Simulation summary

At the G0W0@r2SCAN (with r2SCAN's spin-orbit coupling added) level, anatase-type ZrO2 shows a computed direct QP gap (G₀W₀+SOC) of 6.42 eV and a computed minimum direct gap minus fundamental gap from G0W0 with spin-orbit coupling of 0.22 eV.

According to G0W0@r2SCAN (with r2SCAN's spin-orbit coupling added), monoclinic Mg2ZnTe3 (No. 9) has a computed direct QP gap (G₀W₀+SOC) of 3.21 eV and a computed minimum direct gap minus fundamental gap from G0W0 with spin-orbit coupling of 0.00 eV.

At the G0W0@r2SCAN level, monoclinic Na2MgSi3O8 (No. 4) shows a computed direct QP gap (G₀W₀+SOC) of 8.14 eV and a computed minimum direct gap minus fundamental gap from G0W0 with spin-orbit coupling of 0.02 eV.

At the G0W0@r2SCAN (with r2SCAN's spin-orbit coupling added) level, orthorhombic CsLaZnTe3 (No. 63) shows a computed direct QP gap (G₀W₀+SOC) of 2.55 eV and a computed minimum direct gap minus fundamental gap from G0W0 with spin-orbit coupling of 0.00 eV.

According to G0W0@r2SCAN (with r2SCAN's spin-orbit coupling added), monoclinic Zn2TeO5 (No. 15) has a computed direct QP gap (G₀W₀+SOC) of 3.80 eV and a computed minimum direct gap minus fundamental gap from G0W0 with spin-orbit coupling of 0.23 eV.

According to G0W0@r2SCAN (with r2SCAN's spin-orbit coupling added), cubic Rb2GeF6 has a computed direct QP gap (G₀W₀+SOC) of 11.48 eV and a computed minimum direct gap minus fundamental gap from G0W0 with spin-orbit coupling of 0.00 eV.

According to G0W0@r2SCAN (with r2SCAN's spin-orbit coupling added), orthorhombic ordered Hg0.5Cd0.5Se0.5S0.5 (No. 24) has a computed direct QP gap (G₀W₀+SOC) of 0.76 eV and a computed minimum direct gap minus fundamental gap from G0W0 with spin-orbit coupling of 0.00 eV.

At the G0W0@r2SCAN (with r2SCAN's spin-orbit coupling added) level, cubic LaGaO3 shows a computed direct QP gap (G₀W₀+SOC) of 5.34 eV and a computed minimum direct gap minus fundamental gap from G0W0 with spin-orbit coupling of 0.30 eV.

According to G0W0@r2SCAN (with r2SCAN's spin-orbit coupling added), rhombohedral ordered Hg0.5Zn0.5Se0.5S0.5 (No. 160) has a computed direct QP gap (G₀W₀+SOC) of 1.21 eV and a computed minimum direct gap minus fundamental gap from G0W0 with spin-orbit coupling of 0.00 eV.

According to G0W0@r2SCAN, cubic Sc3Al5O12 (No. 230) has a computed direct QP gap (G₀W₀+SOC) of 7.05 eV and a computed minimum direct gap minus fundamental gap from G0W0 with spin-orbit coupling of 0.04 eV.

According to G0W0@r2SCAN (with r2SCAN's spin-orbit coupling added), In6Se3S2 (P21/m) has a computed direct QP gap (G₀W₀+SOC) of 0.94 eV and a computed minimum direct gap minus fundamental gap from G0W0 with spin-orbit coupling of 0.02 eV.

At the G0W0@r2SCAN (with r2SCAN's spin-orbit coupling added) level, monoclinic Pb3TiO5 (No. 4) shows a computed direct QP gap (G₀W₀+SOC) of 4.13 eV and a computed minimum direct gap minus fundamental gap from G0W0 with spin-orbit coupling of 0.17 eV.

At the G0W0@r2SCAN (with r2SCAN's spin-orbit coupling added) level, trigonal K2Pb2Ti2O7 (No. 147) shows a computed direct QP gap (G₀W₀+SOC) of 5.15 eV and a computed minimum direct gap minus fundamental gap from G0W0 with spin-orbit coupling of 0.39 eV.

At the G0W0@r2SCAN (with r2SCAN's spin-orbit coupling added) level, orthorhombic BaGe2O5 (No. 64) shows a computed direct QP gap (G₀W₀+SOC) of 4.63 eV and a computed minimum direct gap minus fundamental gap from G0W0 with spin-orbit coupling of 0.00 eV.

According to G0W0@r2SCAN (with r2SCAN's spin-orbit coupling added), tetragonal Ag2InBSe4 (No. 82) has a computed direct QP gap (G₀W₀+SOC) of 1.61 eV and a computed minimum direct gap minus fundamental gap from G0W0 with spin-orbit coupling of 0.06 eV.

At the G0W0@r2SCAN (with r2SCAN's spin-orbit coupling added) level, orthorhombic Ca5Ga2As6 (No. 55) shows a computed direct QP gap (G₀W₀+SOC) of 0.94 eV and a computed minimum direct gap minus fundamental gap from G0W0 with spin-orbit coupling of 0.00 eV.

According to G0W0@r2SCAN (with r2SCAN's spin-orbit coupling added), cubic AlSb (No. 216) has a computed direct QP gap (G₀W₀+SOC) of 2.25 eV and a computed minimum direct gap minus fundamental gap from G0W0 with spin-orbit coupling of 0.45 eV.

According to G0W0@r2SCAN (with r2SCAN's spin-orbit coupling added), monoclinic RbNbO(P2O7) (No. 14) has a computed direct QP gap (G₀W₀+SOC) of 6.52 eV and a computed minimum direct gap minus fundamental gap from G0W0 with spin-orbit coupling of 0.00 eV.

According to G0W0@r2SCAN, rhombohedral AlS (No. 160) has a computed direct QP gap (G₀W₀+SOC) of 3.86 eV and a computed minimum direct gap minus fundamental gap from G0W0 with spin-orbit coupling of 1.07 eV.

According to G0W0@r2SCAN (with r2SCAN's spin-orbit coupling added), Lu4Al2O9 (P21/c) has a computed direct QP gap (G₀W₀+SOC) of 6.39 eV and a computed minimum direct gap minus fundamental gap from G0W0 with spin-orbit coupling of 0.04 eV.

According to G0W0@r2SCAN, AlN (F-43m) has a computed direct QP gap (G₀W₀+SOC) of 6.33 eV and a computed minimum direct gap minus fundamental gap from G0W0 with spin-orbit coupling of 0.98 eV.

At the G0W0@r2SCAN (with r2SCAN's spin-orbit coupling added) level, orthorhombic SrLu2S4 (No. 62) shows a computed direct QP gap (G₀W₀+SOC) of 3.25 eV and a computed minimum direct gap minus fundamental gap from G0W0 with spin-orbit coupling of 0.00 eV.

According to G0W0@r2SCAN (with r2SCAN's spin-orbit coupling added), SrGa2P2 (R-3m) has a computed direct QP gap (G₀W₀+SOC) of 1.12 eV and a computed minimum direct gap minus fundamental gap from G0W0 with spin-orbit coupling of 0.42 eV.

According to G0W0@r2SCAN (with r2SCAN's spin-orbit coupling added), Rb2AlH2F3 (Cmmm) has a computed direct QP gap (G₀W₀+SOC) of 8.06 eV and a computed minimum direct gap minus fundamental gap from G0W0 with spin-orbit coupling of 0.00 eV.

According to G0W0@r2SCAN, rhombohedral MgTiN2 (No. 166) has a computed direct QP gap (G₀W₀+SOC) of 2.52 eV and a computed minimum direct gap minus fundamental gap from G0W0 with spin-orbit coupling of 1.20 eV.

According to G0W0@r2SCAN (with r2SCAN's spin-orbit coupling added), trigonal ordered Mg0.2Zn0.8Te (No. 156) has a computed direct QP gap (G₀W₀+SOC) of 2.29 eV and a computed minimum direct gap minus fundamental gap from G0W0 with spin-orbit coupling of 0.00 eV.

At the G0W0@r2SCAN (with r2SCAN's spin-orbit coupling added) level, rhombohedral ZnGaPS (No. 160) shows a computed direct QP gap (G₀W₀+SOC) of 3.02 eV and a computed minimum direct gap minus fundamental gap from G0W0 with spin-orbit coupling of 0.02 eV.

According to G0W0@r2SCAN (with r2SCAN's spin-orbit coupling added), tetragonal Ga2SiSe (No. 122) has a computed direct QP gap (G₀W₀+SOC) of 1.94 eV and a computed minimum direct gap minus fundamental gap from G0W0 with spin-orbit coupling of 0.11 eV.

At the G0W0@r2SCAN (with r2SCAN's spin-orbit coupling added) level, orthorhombic BiInO3 (No. 33) shows a computed direct QP gap (G₀W₀+SOC) of 4.09 eV and a computed minimum direct gap minus fundamental gap from G0W0 with spin-orbit coupling of 0.07 eV.

According to G0W0@r2SCAN (with r2SCAN's spin-orbit coupling added), ZnAl4As4Se (R3m) has a computed direct QP gap (G₀W₀+SOC) of 2.61 eV and a computed minimum direct gap minus fundamental gap from G0W0 with spin-orbit coupling of 0.24 eV.

At the G0W0@r2SCAN (with r2SCAN's spin-orbit coupling added) level, monoclinic Ag2HgSiSe3S (No. 8) shows a computed direct QP gap (G₀W₀+SOC) of 1.33 eV and a computed minimum direct gap minus fundamental gap from G0W0 with spin-orbit coupling of 0.05 eV.

According to G0W0@r2SCAN (with r2SCAN's spin-orbit coupling added), YAlTeO6 (P-31c) has a computed direct QP gap (G₀W₀+SOC) of 6.71 eV and a computed minimum direct gap minus fundamental gap from G0W0 with spin-orbit coupling of 0.11 eV.